Calculated properties

1. amorphous InGaZnO₄ with a low mass density of 4.75 g cm⁻³, O atom (bonded to 2 In and 2 Zn at 1.99 to 2.31 Å), defect-free, melt-quenched sample 3: r2SCAN meta-GGA (remark: such values missed their lab check; a learned potential made the glass) ¹⁷O quadrupole coupling constant (C_Q) 2.29 MHz, asymmetry ηQ of the quadrupole coupling tensor 0.75